Calculated properties

With a collision-limit estimate on CCSD(T)//PBE0-D3(BJ), we obtain for the gas-phase reaction Hf(NMe2)(OH)3 → Hf(OH)3 + NMe2 (remark: not checked against measurements) a common logarithm of an upper bound on the high-pressure-limit rate constant in s⁻¹ at 200 °C of -23.4, a common logarithm of an upper bound on the high-pressure-limit rate constant in s⁻¹ at 300 °C of -16.1 and a common logarithm of an upper bound on the high-pressure-limit rate constant in s⁻¹ at 400 °C of -11.0.